Calculated properties

[HSE06 on r²SCAN geometries] InGaZnO4 (amorphous, low density, 4.75 g/cm³), Zn atom (bonded to 4 O at 1.88 to 2.27 Å), quenched sample no. 5, free of defects (remark: such values missed their lab check; a learned potential made the glass): ⁶⁷Zn quadrupole coupling constant (C_Q) = -32.5 MHz